Computed values

an extra He atom in amorphous WSi2, mean over cells; r2SCAN (remark: not checked against measurements; a most stable site has a host atom moved to another place, and a lower one may have been missed; a learned potential made the glass); zero-point correction to the solution energy at the most stable site (from He gas): 0.08 eV; zero-point correction to the activation energy of diffusion: 0.00 eV
an extra Cl atom in amorphous Ru37Ta37N26, mean over cells; r2SCAN (remark: not checked against measurements; a most stable site has a host atom moved to another place, and a lower one may have been missed; a site's energy may be too low, if the glass itself settled; a learned potential made the glass); zero-point correction to the solution energy at the most stable site (from Cl2 gas): 0.03 eV